Simulation summary

- InGaZnO4 (P2/m), W on Ga's site, Ga and Zn ordered in rows, charge +2, spin 1/2, about Cs symmetry, nucleus: In with 6 O at 2.12 to 2.29 Å, 3.69 Å from the atom with the most spin, mean of 2 alike: PBEsol on HSE06 geometries (remark: sensitive to the k-mesh; the sign means little, as η is near 1) quadrupolar coupling constant C<sub>Q</sub> of ¹¹⁵In 165 MHz
- cubic In<sub>2</sub>O<sub>3</sub>, Ti<sub>In</sub>–O<sub>i</sub> complex, charge +2, spin 1/2, on the In site with 6 O at a mean 2.19 Å, about C1 symmetry, nucleus: In with 6 O at 2.10 to 2.31 Å, 4.52 Å from the atom with the most spin: PBEsol on HSE06 geometries quadrupolar coupling constant C<sub>Q</sub> of ¹¹⁵In 194 MHz, net unpaired spin inside the atomic Voronoi polyhedron -0.001 electrons
- β-Ga2O3 (C2/m), Be on Ga's site next to In on Ga's site, charge +1, spin 1, on the Ga site with 4 O at a mean 1.84 Å and the Ga site with 6 O at a mean 2.00 Å, about C1 symmetry, nucleus: In with 6 O at 2.06 to 2.26 Å, part of the defect, 2.26 Å from the atom with the most spin: r²SCAN on HSE06 geometries quadrupolar coupling constant C<sub>Q</sub> of ¹¹⁵In 207 MHz, net unpaired spin inside the atomic Voronoi polyhedron -0.004 electrons
- rutile SnO<sub>2</sub>, In<sub>Sn</sub>–N<sub>O</sub> complex, charge +3, spin 1/2, about C1 symmetry, nucleus: In with 4 O at 1.97 to 2.23 Å and 1 N at 2.29 Å, part of the defect, 2.29 Å from the atom with the most spin: HSE quadrupolar coupling constant C<sub>Q</sub> of ¹¹⁵In 320 MHz, nuclear quadrupole coupling asymmetry η 0.03, net unpaired spin inside the atomic Voronoi polyhedron 0.019 electrons, local s-channel spin population (PAW-sphere projection) 0.003 electrons, PAW-sphere p spin population of the atom 0.012 electrons, atomic d spin population ρ<sub>d</sub> (PAW sphere) 0.011 electrons
- m-HfO<sub>2</sub>, In<sub>Hf</sub>–H<sub>i</sub> complex, charge -1, spin 1/2, about C1 symmetry, nucleus: In with 7 O at 2.09 to 2.37 Å, part of the defect, 4.22 Å from the atom with the most spin: HSE (remark: this charge is never the stable one) quadrupolar coupling constant C<sub>Q</sub> of ¹¹⁵In 132 MHz, nuclear quadrupole coupling asymmetry η 0.13, net unpaired spin inside the atomic Voronoi polyhedron 0.000 electrons